We ran PBEsol+SOC on rock-salt CsCl [Fm-3m] (+2% biaxial strain in the (001) plane, other dimensions held) and found that its total energy per atom referenced to zero strain is 3.121 meV per atom and its mean in-plane stress (negative in compression) is 0.677 GPa. When CdZnSe2 [P3m1, #156] (-0.5% biaxial strain parallel to (0001)) is calculated with PET-MAD-S 1.6 (machine-learned potential), the total energy per atom referenced to zero strain is 0.391 meV per atom and the mean in-plane stress (negative in compression) is -0.477 GPa. We ran MACE-MPA-0 (machine-learned potential) on Cd2Zn6S5Se3 [P3m1, #156] (+1% biaxial strain parallel to (11-20)) and found that its total energy per atom referenced to zero strain is 1.471 meV per atom and its mean in-plane stress (negative in compression) is 1.026 GPa. We ran GFN1-xTB (tight binding) on Bi8Te9 [R-3m, #166] (+2.25% strain along [11-20], no Poisson relaxation) and found that its total energy per atom referenced to zero strain is 3.841 meV per atom and its longitudinal stress in uniaxial tension (+) or compression (−) is 1.646 GPa. We ran GGA-PBE on Sn7Si5 [P3m1] (-3% biaxial strain in the (0001) plane) (remark: doubtful) and found that its total energy per atom referenced to zero strain is 16.75 meV per atom. We ran PET-MAD-S 1.6 (machine-learned potential) on ScGaMgO4 [R3m, #160] (+4.5% biaxial strain parallel to (10-10)) and found that its total energy per atom referenced to zero strain is 34.48 meV per atom and its mean in-plane stress (negative in compression) is 10.56 GPa. We ran PBE+D3(BJ) on Sn4GeS5Se5 [P3m1] (-4.5% biaxial strain in the (0001) plane, other dimensions held) and found that its total energy per atom referenced to zero strain is 50.35 meV per atom and its mean in-plane stress (negative in compression) is -8.301 GPa. We ran PET-OMat-S (machine-learned potential) on diopside (CaMgSi2O6) [C2/c, #15] (+1% biaxial strain parallel to (001)) and found that its total energy per atom referenced to zero strain is 1.378 meV per atom and its mean in-plane stress (negative in compression) is 1.864 GPa. We ran CHGNet 0.3.0 (machine-learned potential) on Cs2Ag4Cl4IBr [Pm, #6] (-2.4% [001] uniaxial strain) and found that its total energy per atom referenced to zero strain is 0.186 meV per atom and its longitudinal stress in uniaxial tension (+) or compression (−) is -0.065 GPa. We ran GGA-PBEsol on stannite Cu2HgSiTe4 (biaxially strained by -3.6% in the (001) plane, cell otherwise fixed) and found that its total energy per atom referenced to zero strain is 30.51 meV per atom and its mean in-plane stress (negative in compression) is -5.329 GPa. We ran GGA-PBE on InSc3N4 [Pmm2, #25] (+1% biaxial strain parallel to (001)) and found that its total energy per atom referenced to zero strain is 1.709 meV per atom and its mean in-plane stress (negative in compression) is 1.929 GPa. We ran GFN1-xTB (tight binding) on CuAu-ordered GaInP2 [P-4m2] (+2.4% biaxial strain in the (001) plane, other dimensions held) and found that its total energy per atom referenced to zero strain is 12.93 meV per atom and its mean in-plane stress (negative in compression) is 3.389 GPa. When GeSiO4 [Cmmm, #65] (+2% [100] uniaxial strain) is calculated with MACE-MPA-0 (machine-learned potential), the total energy per atom referenced to zero strain is 4.731 meV per atom and the longitudinal stress in uniaxial tension (+) or compression (−) is 8.388 GPa. When GeSi2O6 [C222] (-1% biaxial strain in the (100) plane) is calculated with rigid-ion Morse (force field), the total energy per atom referenced to zero strain is 1.771 meV per atom and the mean in-plane stress (negative in compression) is -1.901 GPa. When In2Ga2P3As [R3m, #160] (-1.5% [0001] uniaxial strain) is calculated with GGA-PBEsol, the total energy per atom referenced to zero strain is 2.176 meV per atom and the longitudinal stress in uniaxial tension (+) or compression (−) is -1.917 GPa. We ran GGA-PBEsol on Li2InSb [P4/mmm] (+2.4% biaxial strain in the (001) plane, other dimensions held) (remark: doubtful: the k-mesh, or the interpolation on it, may be too coarse) and found that its total energy per atom referenced to zero strain is 5.927 meV per atom and its mean in-plane stress (negative in compression) is 2.131 GPa.